Calculations on a neutral Hf vacancy in anatase HfO2 in I41/amd (30-atom cell, O-rich) with SevenNet-l3i5+D3(BJ) (machine-learned potential) yield a formation energy E_f of 6.87 eV. With PBE+D3(BJ), we obtain for the Vac_P[0] defect (next to 3 Al and 1 Ga) in AlGaP2 in R3m (28-atom cell, from the pure elements) (remark: doubtful: it includes the strain energy of another functional's geometry) a formation energy E_f of 4.43 eV. Calculations on a neutral Nb vacancy in NbW3 in P4/mmm (32-atom cell, Nb-rich) with PET-MAD-S 1.6 (machine-learned potential) yield a formation energy E_f of 4.27 eV. With GFN1-xTB (tight binding), we obtain for the Vac_Pd[0] defect in palladium in I4/mmm (under +1% of biaxial strain in the (001) plane, 27-atom cell, from the pure elements) (remark: doubtful: it relaxed to a cell whose proportions differ from the given one's by over 8%) a formation energy E_f of 0.88 eV. When Pd (phase not stated) is measured, the vacancy formation energy is 1.85 eV (monovacancy enthalpy). Calculations on the Vac_Zn[0] defect in zinc metasilicate in C2/m (30-atom cell, from the pure elements) with SevenNet-l3i5 (machine-learned potential) yield a formation energy E_f of 4.10 eV. Calculations on a neutral Hg-on-Te antisite (site 1 of 5) in HgZn4Te5 in Cm (30-atom cell, from the pure elements) with MACE-MPA-0 (machine-learned potential) yield a formation energy E_f of 2.32 eV. With DFT-LDA, we obtain for a neutral S vacancy in a sheet of MoS2 (under +1.2% of biaxial strain in its plane, 36-atom cell, S-rich) (remark: doubtful: it includes the strain energy of another functional's geometry) a formation energy E_f of 3.32 eV. Calculations on the O_i[0] defect in Te11Se in P1 (36-atom cell, Te-rich) with MACE-MPA-0 (machine-learned potential) (remark: doubtful: it relaxed to a cell whose proportions differ from the given one's by over 8%) yield a formation energy E_f of -0.76 eV. Calculations on the Vac_Ge[0] defect in GeSiO4 in P2/c (24-atom cell, from the pure elements) with MACE-MPA-0 (machine-learned potential) yield a formation energy E_f of 9.71 eV. With r²SCAN+SOC, we obtain for a neutral N vacancy (site 2 of 6) in Sc3InGa2N6 in Cm (24-atom cell, from the pure elements) (remark: doubtful: it includes the strain energy of another functional's geometry) a formation energy E_f of 2.52 eV. With PET-MAD-S 1.6 (machine-learned potential), we obtain for the Vac_C[0] defect in ZrHf2CN2 in Imm2 (30-atom cell, from the pure elements) a formation energy E_f of 2.06 eV. With MACE-MPA-0 (machine-learned potential), we obtain for a neutral Te-on-Pd antisite in PtPdTe2Se2 in Pm (24-atom cell, from the pure elements) a formation energy E_f of 1.31 eV. With DFT (PBEsol), we obtain for the Vac_La[0] defect in fcc lanthanum metal (36-atom cell, from the pure elements) a formation energy E_f of 1.48 eV. With DFT (PBE), we obtain for the Ga_In[0] defect in AlGa2InP4 in P-4m2 (32-atom cell, from the pure elements) (remark: doubtful: it includes the strain energy of another functional's geometry) a formation energy E_f of -0.57 eV. With PET-OMat-S (machine-learned potential), we obtain for the Vac_Te[0] defect (next to 3 Mo) in MoPtTe4 in P-6m2 (24-atom cell, from the pure elements) (remark: doubtful: it includes the strain energy of another functional's geometry) a formation energy E_f of 2.77 eV. Calculations on the Va_Hf[0] defect in cubic Laves phase V2Hf (24-atom cell, V-rich) with MACE-MPA-0 (machine-learned potential) yield a formation energy E_f of 3.54 eV. With DFT (r2SCAN), we obtain for the Ti_Pt[0] defect in NiPtTi2Si2 in Pmc21 (24-atom cell, from the pure elements) (remark: doubtful: it includes the strain energy of another functional's geometry) a formation energy E_f of 1.82 eV. With DFT (PBEsol), we obtain for the La_Y[0] defect in Al2YLaO6 in R32 (40-atom cell, from the pure elements) a formation energy E_f of -0.05 eV. Calculations on a neutral Ti vacancy in TiNbB2 in Amm2 (28-atom cell, from the pure elements) with DFT (PBEsol) yield a formation energy E_f of 5.28 eV. Calculations on the Vac_Li[0] defect (next to 4 Li, 3 Mg and 3 Si) in MgCaLi4Si2 in R3m (32-atom cell, from the pure elements) with DFT (PBE) (remark: doubtful: it includes the strain energy of another functional's geometry) yield a formation energy E_f of 0.32 eV. With AM05, we obtain for the Vac_O[0] defect (next to 2 Nb) in barium aluminum niobate in P4/mmm (30-atom cell, from the pure elements) (remark: doubtful: it includes the strain energy of another functional's geometry) a formation energy E_f of 5.78 eV. Calculations on the H_i[0] defect in GeSi2N4 in P21/m (28-atom cell, from the pure elements) with DFT-LDA yield a formation energy E_f of 2.56 eV. With WC, we obtain for the Si_Sn[0] defect in SnSi3 in R3m (28-atom cell, Si-rich) (remark: doubtful: it includes the strain energy of another functional's geometry) a formation energy E_f of 0.24 eV. Calculations on the Vac_O[0] defect (site 6 of 6) in AlInZn3O6 in R3m (33-atom cell, from the pure elements) with SevenNet-l3i5 (machine-learned potential) yield a formation energy E_f of 4.30 eV. With PBE+D3(BJ), we obtain for the Mo_W[0] defect (site 1 of 2) in MoW2NbSe8 in Pmm2 (24-atom cell, from the pure elements) a formation energy E_f of -0.36 eV. With DFT-LDA, we obtain for the Si_C[0] defect (next to 3 Hf and 1 Si) in HfSiC2 in P63mc (32-atom cell, from the pure elements) (remark: doubtful: it includes the strain energy of another functional's geometry) a formation energy E_f of 4.10 eV. Calculations on the Si_Al[0] defect in AlLaSi in I41md (30-atom cell, from the pure elements) with AM05 (remark: doubtful: it includes the strain energy of another functional's geometry) yield a formation energy E_f of 0.09 eV. Calculations on the Si_Cr[0] defect in C40 chromium disilicide (27-atom cell, Cr-rich) with LAK (remark: doubtful: it includes the strain energy of another functional's geometry) yield a formation energy E_f of 4.91 eV. Calculations on the Vac_Se[0] defect (next to 2 Ga and 4 In) in GaInSe2 in P4/mmm (32-atom cell, from the pure elements) with MACE-MPA-0 (machine-learned potential) yield a formation energy E_f of 1.26 eV. Calculations on the Ge_Si[0] defect in Ge5Si in P21 (24-atom cell, Ge-rich) with MS2 (remark: doubtful: it includes the strain energy of another functional's geometry) yield a formation energy E_f of 0.05 eV. Calculations on a neutral Lu vacancy in LuRu2Si2 in I4/mmm (25-atom cell, from the pure elements) with PET-MAD-S 1.6 (machine-learned potential) yield a formation energy E_f of 4.63 eV. Calculations on a neutral C vacancy in HfTiC2 in R-3m (28-atom cell, from the pure elements) with DFT (PBE) yield a formation energy E_f of 0.92 eV.